First-principles data

Q: What does r²SCAN+rVV10 give for a free-standing (001) film of 2 cation layers cut from α-PbO2-type (Pbcn) SnO2 (indexed on a 4.7 × 5.7 × 5.2 Å cell, bare) (remark: not checked against measurements; the film left that phase as it relaxed, and what it became depends on the search)?
A: The mean surface M–(μ_2-O) bond distance is 1.97 Å, the average Bader charge of 2-fold coordinated surface O is -1.19 e, the mean surface M–(μ_3-O) bond distance is 2.11 Å and the average Bader charge of 3-fold coordinated surface O is -1.28 e.